Simulation summary

crystal  method  remark  activation barrier from the separately adsorbed reactants [eV]
surface reaction CH2CHC(O)CHCCHC* + O* ⟶ CHCHC(O)CHCCHC* + OH* on the Ru(0001) slab  r²SCAN+rVV10//rev-vdW-DF2  the same calculation in rev-vdW-DF2 missed its lab check  1.69
surface reaction CH2CCHCCH* + O* ⟶ CHCCHCCH* + OH* on the Mo(110) slab  RPBE//rev-vdW-DF2  -  1.41
surface reaction CHCHCHCCHC* + O* ⟶ CCHCHCCHC* + OH* on the Rh(111) slab  rev-vdW-DF2  this method missed its lab check  1.36
the reaction IrCl(CO)3* + AlH2* → Ir(CO)3* + AlH2Cl* on Ir(111)  RPBE//rev-vdW-DF2  a bond is so stretched that an adsorbate may be little more than its pieces  0.35
the reaction Ru(Cp)* + H* → Ru* + CpH* on Al-terminated RuAl(100)  r²SCAN+rVV10//rev-vdW-DF2  the same calculation in rev-vdW-DF2 missed its lab check; the path may rise further; only an estimate, as no saddle converged  2.40
the reaction TiCl4* + AlH2* → AlH2Cl* + TiCl3* on Al-terminated Al3Ti(110)  optB88-vdW//rev-vdW-DF2  the same calculation in rev-vdW-DF2 missed its lab check  0.38
reaction Ta(N(CH3)2)3(NH2)* + H* → Ta(N(CH3)2)2(NH2)* + HN(CH3)2* on N-terminated ε-TaN(10-11)  r²SCAN+rVV10//rev-vdW-DF2  the same calculation in rev-vdW-DF2 missed its lab check  2.22
step CuH* + H* ⟶ H2* + Cu* on the Cu(111) slab  RPBE//rev-vdW-DF2  -  0.72